Calculated properties

TaCoSb in F-43m, neutral Sb vacancy, 24-atom cell, from the pure elements by r²SCAN (remark: doubtful: it includes the strain energy of another functional's geometry) => defect formation energy 0.86 eV
MgSc in R-3m, neutral Mg vacancy, 32-atom cell, Sc-rich by PET-OMat-S (machine-learned potential) => defect formation energy 1.39 eV
Ba2ZnWO6 in Fm-3m, neutral W-on-Zn antisite, 40-atom cell, from the pure elements by GGA-PBEsol => defect formation energy 1.00 eV
MgCdZnTe3 in P3m1, neutral Zn-on-Mg antisite (site 2 of 2), 48-atom cell, from the pure elements by GGA-PBEsol => defect formation energy 0.91 eV
Ba3K3Rb2 in Pmma, neutral Ba-on-K antisite (next to 3 Ba, 7 K and 4 Rb), 32 atoms per supercell, pure elements as reference by GGA-PBEsol => defect formation energy 0.27 eV
Zn2SeTe in R3m, neutral Te-on-Se antisite, +0.5% equibiaxial strain in (0001) ∥ cubic {111}, supercell size: 28 atoms, pure elemental reservoirs by r²SCAN (remark: doubtful: it includes the strain energy of another functional's geometry) => defect formation energy 0.52 eV
MgCdZn2O4 in Pm, neutral Cd vacancy, 32-atom cell, from the pure elements by PET-OMat-S+D3(BJ) (machine-learned potential) => defect formation energy 4.67 eV
TiHfTe4 in P-3m1, neutral O interstitial defect, 24 atoms per supercell, pure elements as reference by MACE-MPA-0 (machine-learned potential) (remark: doubtful: it includes the strain energy of another functional's geometry) => defect formation energy -2.35 eV
Ge3Si3N8 in P-6, neutral N-on-Si antisite, 28 atoms per supercell, pure elements as reference by GGA-PBE => defect formation energy 9.79 eV
In4Al2P3Sb3 in P3m1, neutral Sb vacancy (next to 3 Al and 1 In), 36-atom cell, from the pure elements by GGA-PBEsol => defect formation energy 3.13 eV
Al6TaTi in Cmmm, neutral Al-on-Ti antisite, 32 atoms per supercell, pure elements as reference by LDA (remark: doubtful: it includes the strain energy of another functional's geometry) => defect formation energy 2.53 eV
Pb2ZrTiO6 (lead zirconate titanate 50/50) in Amm2, neutral O vacancy (next to 2 Ti), 30 atoms per supercell, pure elements as reference by GGA-PBEsol (remark: doubtful: it includes the strain energy of another functional's geometry) => defect formation energy 4.74 eV
Al2GaIn2P5 in Cm, neutral Al vacancy (site 2 of 2), 30 atoms per supercell, pure elements as reference by LDA (remark: doubtful: it includes the strain energy of another functional's geometry) => defect formation energy 5.15 eV
Ge3Si in P3m1, neutral Ge vacancy (site 6 of 6), supercell size: 32 atoms, chemical potential limit: Ge-rich by GGA-PBEsol (remark: doubtful) => defect formation energy 2.35 eV
InSc3N4 in R-3m, neutral Li interstitial defect, 32 atoms per supercell, pure elements as reference by GGA-PBEsol => defect formation energy 2.33 eV
MoWSTe3 in P-3m1, neutral W vacancy, 36 atoms per supercell, pure elements as reference by rev-vdW-DF2 => defect formation energy 2.56 eV